Ag2ZnSnS3Se (space group Cm)
functional: r²SCAN
avg. NN distance at the Zn site (4 neighbors): 2.384 Å

ordered Cd0.5Zn0.5Se0.25S0.75 (space group C2)
functional: HSE06
avg. NN distance at the Zn site (4 neighbors): 2.387 Å

ZnHg2TeSSe (space group P21)
functional: PBEsol
avg. NN distance at the Zn site (4 neighbors): 2.464 Å

Zr2ZnSi2 (space group C2/c)
functional: r²SCAN
avg. NN distance at the Zn site (4 neighbors): 2.501 Å

ordered PbZnS1.5Te0.5 (space group Pm)
functional: HSE06
avg. NN distance at the Zn site (4 neighbors): 2.473 Å